Computed values

formula; symmetry; system; method; remark; isotropic HFCC for ¹³C [MHz]; axial component b of the carbon-13 hyperfine tensor (A∥ = a + 2b) [MHz]; spin density integrated over the atom's Voronoi cell [electrons]
4H-silicon carbide; -; point defect Cl_C, 4H polytype, charge 0, spin 1/2, on the hexagonal site of C, about Cs symmetry, nucleus: C with 4 Si at 1.83 to 1.90 Å, 1.83 Å from the atom with the most spin; PBEsol on HSE06 geometries; -; 19.4; 2.36; 0.034
carbon (C); Fd-3m, #227; Va_C-H_i pair, charge 0, spin 3/2, about C3v symmetry, nucleus: C with 4 C at 1.49 to 1.55 Å, 1.49 Å from the atom with the most spin, mean of 6 alike; PBEsol on HSE06 geometries; "a state with opposed spins is lower; not HSE06's ground state"; -5.18; 0.82; 0.011
alpha-quartz silica; P3221, #154; C_O-Sn_Si pair, charge -1, spin 1/2, about C1 symmetry, nucleus: C with 1 Si at 1.78 Å and 1 Sn at 2.02 Å, part of the defect and with the most spin; DD-PBE0 on HSE06 geometries; -; 60.3; 66.3; 0.841